Simulation summary

With r²SCAN with HSE06 band edges, we obtain for S on O's site in YScO2(O2) [Cm] (site 2a at 0.78 0 0.66) a (+3/+4) transition level above the valence band of 1.08 eV and a (+3/+4) transition level below the conduction band of 4.37 eV.
With r²SCAN+rVV10, we obtain for the (0001) surface of sodium hexahydroxostannate(IV) [R-3] (top layer 3 H, then 3 O) a shift of the outer H atoms toward the vacuum, relative to the slab midplane of -0.23 angstrom.